- bare Ru(0001), 3-hexyne adsorbed, 1.01 nm² cell: r2SCAN+rVV10 closest approach of the molecule's C to any surface Ru atom 2.10 angstrom, largest adsorption-induced C–C bond stretch in the molecule 18 %, Q_Bader(adsorbate) -0.62 e